DFT results

Bi$_{2}$IrO$_{6}$ (bismuth iridium oxide) [P4$_{2}$/mnm] was studied in r2SCAN, where its net magnetic moment μ equals 0.00 μB per atom.
Within r2SCAN+U, Ba$_{3}$Fe$_{2}$WO$_{9}$ (barium iron tungsten oxide) [P6$_{3}$mc] is found to have a mass density of 6.90 g cm⁻³ and a formation energy ΔE$_{cp}$ relative to the most competing phases of -16 meV atom⁻¹.
Within r2SCAN, the (10-12) face of barium manganese arsenide [P-3m1] is found to have a surface energy of 0.70 J/m².
Within r2SCAN, Ti$_{4}$Co$_{3}$ intermetallic [R-3] is found to have a shear modulus of 69 GPa and an elastic modulus of 180 GPa.
dicalcium manganate [I4/mmm] was studied in r2SCAN, where its mass density equals 4.12 g cm⁻³, its formation energy ΔE$_{cp}$ relative to the most competing phases equals 6 meV atom⁻¹ and its cohesion energy equals 5.49 eV per atom. As measured, it has a density of 4.067 g/cm³ (K2NiF4 type, powder, 298 K, from measured lattice constants, X-ray density).
KBa$_{8}$Pt$_{4}$ intermetallic [C2/m] was studied in r2SCAN, where its shear modulus equals 7 GPa and its elastic modulus equals 17 GPa.
O3-NaScO$_{2}$ [R-3m] (wavelength: 589) was studied in HSE06 with independent particles, at long wavelengths, where its zero-frequency refractive index n(0) from HSE06 bands in the IPA equals 1.81 and its zero-frequency IPA birefringence from the HSE06 band structure equals 0.095.
Within Boltzmann equation in r2SCAN, with Zn's mass set to 24.3, trirutile zinc tantalate (temperature: 300, mass of: Zn, mass: 24.3) is found to have a relative coherence contribution to the lattice thermal conductivity at room temperature (BTE, r2SCAN, one element's mass changed) of 13.28 %, a relative weight of four-phonon processes in the scattering of heat-conducting phonons at room temperature after changing the mass of one atomic species (r2SCAN Boltzmann transport) of 14.2 %, a mean free path above which phonons carry half of the heat at room temperature (Boltzmann transport equation, r²SCAN, altered mass for one element) of 17.7 nm, a κ$_{ph}$,a (300 K, r2SCAN BTE, modified mass for one atomic species) of 5.13 W m-1 K-1, a b-direction κ$_{ph}$ at room temperature from the Peierls–Boltzmann equation at the r²SCAN level, with one element assigned a different atomic mass of 5.13 W m-1 K-1 and a lattice thermal conductivity along the c axis at room temperature (BTE, r2SCAN, one element's mass modified) of 4.34 W m-1 K-1.
Within HSE06, BeGeAs$_{2}$ [I-42d] is found to have a κ$_{lat}$ (a axis, 300 K, HSE06 BTE) of 50.98 W m-1 K-1, a κ$_{lat}$ along the b axis at room temperature from the phonon Boltzmann equation in HSE06 of 50.98 W m-1 K-1, a κ$_{L}$,c (300 K, BTE, HSE06) of 49.99 W m-1 K-1, a thermal-conductivity-weighted median phonon mean free path at room temperature from HSE06 BTE calculations of 513.6 nm, an average isotopically pure lattice thermal conductivity at room temperature (BTE, HSE06) of 53.54 W m-1 K-1 and a 4-phonon scattering normalised by total scattering for heat-transporting modes at room temperature (phonon Boltzmann equation, HSE06 hybrid DFT) of 6.0 %.
CuGaSnS4 [I-4] was studied in r2SCAN, where its κ$_{L}$ along the highest-κ direction at room temperature (r2SCAN, BTE) equals 12.00 W m-1 K-1.
lithium tetracyanoborate [P-43m] was studied in r2SCAN+rVV10, where its net magnetic moment μ equals 0.00 μB per atom.
Rb2PdCl3F [Amm2] was studied in optB86b-vdW, where its net magnetic moment μ equals 0.00 μB per atom.